{"formula": "Pt2PdMgO6", "sg": "#65", "xc": "r2SCAN meta-GGA", "minimum palladium–oxygen bond distance d_min [Å]": 1.97, "minimum platinum–oxygen bond distance d_min [Å]": 2.01, "minimum magnesium–oxygen bond distance d_min [Å]": 2.16}